First-principles data

Crystal, Symmetry, Case, Method, Result
Hf3 P1, No. 63, -, PBEsol, E_form -0.8 eV atom⁻¹
PbSnS2, P21/c, "sheet, 2 layers", rVV10, ionization energy 4.6 eV